First-principles data

Calculations on hexagonal ScAl2P3 (P-6m2, no. 187) with DFT (LDA) yield a density of states within about 0.2 eV of the Fermi energy of 0.202 states/eV per atom. With DFT (PBEsol), we obtain for monoclinic IrPdNi6Si8 (Pm, no. 6) a V/N of 12.5 Å³/atom. Calculations on rhombohedral ordered InP0.8As0.2 (R3m, no. 160) with DFT (r2SCAN) yield a theoretical band-gap energy of 0.78 eV. Calculations on PbSi2N4 (P21/m) with DFT (PBEsol) yield an electron effective mass m* of 0.40 m₀.